When CrAu₁₄In in Amm2 is calculated with r2SCAN, the number of electrons in occupied 5p states per In atom is 2.5 and the occupied In 5p band center relative to the Fermi level is -4.33 eV.
When TiNbSi2As2 in P4mm is calculated with r2SCAN, the interband ε2 averaged over 800–2500 nm is 16.
When Ca₂LaAg₃ in P4/mmm is calculated with r2SCAN, the reflectance at 450 nm is 47 %, the reflectance at 550 nm is 56 %, the reflectance at 633 nm is 55 % and the reflectance at 650 nm is 58 %.
We ran r2SCAN on Sc₄CoGa₁₂ in Im-3m and found that its reflectance at 450 nm is 57 %, its reflectance at 550 nm is 58 %, its reflectance at 633 nm is 57 % and its reflectance at 650 nm is 57 %.
We ran r2SCAN on Sc₂NH₂ in P-3m1 and found that its ε2 at 0.5 eV excluding the intraband (Drude) term is 0.00, its ε2 at 0.75 eV excluding the intraband (Drude) term is 0.00, its ε2 at 1 eV excluding the intraband (Drude) term is 0.18, its ε2 at 1.25 eV excluding the intraband (Drude) term is 2.9, its ε2 at 1.5 eV excluding the intraband (Drude) term is 7.0 and its ε2 at 2 eV excluding the intraband (Drude) term is 6.6.
We ran r2SCAN on BiGaAsO₆ in P-31c and found that its Bi 6s projected DOS at the Fermi level (states/eV per Bi atom) is 0.43, its Bi 6p projected DOS at the Fermi level (states/eV per Bi atom) is 0.017, its Ga 4s projected DOS at the Fermi level (states/eV per Ga atom) is 0.004, its Ga 4p projected DOS at the Fermi level (states/eV per Ga atom) is 0.015, its As 4s projected DOS at the Fermi level (states/eV per As atom) is 0.007 and its As 4p projected DOS at the Fermi level (states/eV per As atom) is 0.019.
When Ru₄Rh₃Pt₂ in C2/m is calculated with r2SCAN, the Ru 4d projected DOS at the Fermi level (states/eV per Ru atom) is 0.99, the Rh 4d projected DOS at the Fermi level (states/eV per Rh atom) is 0.92 and the Pt 5d projected DOS at the Fermi level (states/eV per Pt atom) is 0.59.
When TaRhSn in F-43m is calculated with r2SCAN, the energy separation between the two highest valence bands is 0.00 eV.
We ran r2SCAN+rVV10 on Y₄Te₃Se₄ in C2/m and found that its electron effective mass is 0.64 m_e.
We ran r2SCAN on ScPd₂InGa₂ in P-3m1 and found that its reflectance at 450 nm is 46 %, its reflectance at 550 nm is 53 %, its reflectance at 633 nm is 64 % and its reflectance at 650 nm is 65 %.
We ran r2SCAN+rVV10 on Ba₉Bi₃N₂ in P-3m1 and found that its number of electrons in occupied 2p states per N atom is 4.7 and its occupied N 2p band center relative to the Fermi level is -2.68 eV.
We ran r2SCAN+U on TaNbV₂O₆ in R3 and found that its Pugh ratio (K/G) is 2.57, its longitudinal acoustic velocity is 6.28 km/s, its vt is 3.18 km/s, its average sound velocity is 3.57 km/s, its Debye characteristic temperature is 473 K and its minimum lattice thermal conductivity κ_min is 1.4 W/(m·K).